{"compound": "SrAgSeF", "space_group": "No. 129", "method": "r²SCAN", "average volume per atom [Å3/atom]": 20.2}